DFT results

HgInAlO4 [R3m], (11-20) surface, 5.0 Å film by MACE-MPA-0 (machine-learned potential) -> surface energy 0.49 J/m2
L10 NiCu(110) slab, 3.4 Å thin film by PET-OMat-S (machine-learned potential) -> surface energy 2.01 J/m2
Al2O3(11-20) slab [#160], 9.0 Å thin film by PBE+D3 -> electron affinity 3.32 eV; vs experimental value: Al2O3 (phase not stated): electron affinity = 1.92 eV
MgNiTi2O6 [#146], neutral Mg-on-Ti antisite (Mg_Ti) (site 1 of 2), 40-site supercell by GGA-PBEsol -> mean outward shift of the defect site's first shell of neighbours 0.105 Å, largest shift of a host atom 0.168 Å
In4AlGaAs6(010) slab [#8], 18.9 Å thin film by r2SCAN+D3(BJ)-ATM -> ionization energy 5.07 eV
MgCuAg [#74] by r²SCAN -> density of states within about 0.4 eV of the Fermi level 0.362 states/eV per atom
HgTe(110) slab [#216], 6.9 Å thin film by r²SCAN -> surface energy 0.17 J/m2
Pd2InSb [Pmma], (100) surface, 7.9 Å film by GGA-PBE -> density of states within about 0.2 eV of the Fermi level 0.454 states/eV per atom
FeS [#129] by r2SCAN+rVV10 -> density of states within about 0.4 eV of the Fermi level 0.539 states/eV per atom
CrWB2 [#38] by SevenNet-l3i5 (machine-learned potential) -> formation energy -0.47 eV/atom
rosiaite (PbSb2O6), neutral interstitial H atom (H_i), relative to the pure elements, supercell of 27 atoms by PET-OMat-S (machine-learned potential) -> formation energy 0.26 eV
Hf2ZrSnO8 [#121] by GGA-PBEsol -> density 8.671 g/cm³, mean distance to the nearest neighbour 2.033 Å, lattice constant a 5.053 Å, lattice constant c 10.42 Å, mean distance from Zr to its 4 nearest neighbours 2.145 Å, mean distance from Sn to its 4 nearest neighbours 1.987 Å